* CuInNb (#107): r²SCAN plasma frequency 4.53 eV, rms Fermi velocity 6.12 ×10⁵ m/s, resistivity times mean free path 15.2 ×10⁻¹⁶ Ω m², lowest plasma frequency 2.69 eV, highest plasma frequency 5.22 eV, resistivity times mean free path along best axis 11.4 ×10⁻¹⁶ Ω m²
* CaF₁₂Fr₄Mg₃ (#166): r2SCAN shifted to the HSE06 gap onset of direct absorption at 1 per μm 8.49 eV, theoretical onset above band gap 0.06 eV, onset of direct absorption at 10 per μm 9.36 eV, direct absorption at 589 nm 0.00 per μm, efficiency of an ideal solar cell 0.5 μm thick by direct absorption 0.0 %
* NSc₃Zn (#221): r²SCAN states at the Fermi level 0.23 per eV per atom
* La2Bi7O14 (P1): r2SCAN shifted to the HSE06 gap refractive index at long wavelengths 2.35, electronic permittivity 5.53, refractive index at 589 nm 2.17, birefringence at long wavelengths 0.291, birefringence at 589 nm 0.378, onset of direct absorption at 1 per μm 1.26 eV